Simulation summary

WC run on MgCrF5 (space group C2/c), spins up-down-up-down finished: largest on-site spin moment = 2.311 μ_B, ΔE relative to the FM-initialised state = 3.361 meV per Cr atom
LC-ωPBE run on γ-Ba4Ta2O9 (space group P6_3/m) finished: theoretical direct band gap = 11.13 eV
PBEsol run on SrMg6Al2 (space group P4/mmm), (001) biaxial strain, ε = +1.5% finished: mean atomic volume = 24.3 Å^3/atom
TASK run on Ba2ScBiO6 (space group R-3), at the lattice parameters of Pb2ScBiO6 finished: effective mass of electrons = 0.51 m_0
G0W0+BSE run on C2H4N2O2 (space group P2_1/c) finished: binding energy of the lowest zero-momentum exciton = 1.966 eV, optical gap (lowest bright exciton) = 5.691 eV, refractive index n at 589 nm with electron-hole interaction = 1.674
r2SCAN run on Sr3Ta2O8 (space group R-3m), uniaxially strained by -1% along [1-100] finished: mean atomic volume = 15.7 Å^3/atom
HSE06 run on TlH2N (space group P2_1/m) finished: theoretical energy band gap = 1.36 eV
PBEsol run on CoPd2Zn (space group P4mm), (001) biaxial strain, ε = +0.75% finished: lattice constant a = 2.753 Å, unit-cell parameter c = 6.959 Å, ρ_calc = 10.62 g/cm^3, average nearest-neighbor distance = 2.548 Å, shortest bond length from Pd to its first coordination sphere = 2.540 Å, longest center-to-vertex distance in the Pd coordination polyhedron = 2.789 Å